Simulation summary

LDA run on VFe in Pm-3m, (110) surface, 8.0 Å film (remark: doubtful: it includes the strain energy of another functional's geometry) finished: surface energy = 2.73 J/m2
r²SCAN run on MnP4Rh(110) slab in #10, 9.7 Å film (remark: doubtful) finished: surface energy = 1.11 J/m2
SevenNet-l3i5 (machine-learned potential) run on SrZn2Ag in P4/mmm, (110) surface, 12.1 Å film finished: surface energy = 0.26 J/m2
PET-OMat-S (machine-learned potential) run on In3NPAs in P3m1, (11-20) surface, 8.0 Å film finished: surface energy = 0.35 J/m2
GGA-PBE run on AlGa3S6(010) slab in #8, 7.3 Å film (remark: doubtful: the cells may differ in a second way, such as a distortion that only some of them made, so their differences needn't come from the stated change) finished: surface energy = 0.30 J/m2
SevenNet-l3i5 (machine-learned potential) run on Al4CuTi(010) slab in #38, 7.9 Å film finished: surface energy = 1.23 J/m2
MACE-MPA-0 (machine-learned potential) run on MgO2Zn(11-20) slab in #166, 6.0 Å film finished: surface energy = 1.66 J/m2
r²SCAN run on TiNbSi4 in Amm2, (010) surface, 7.0 Å film finished: surface energy = 1.93 J/m2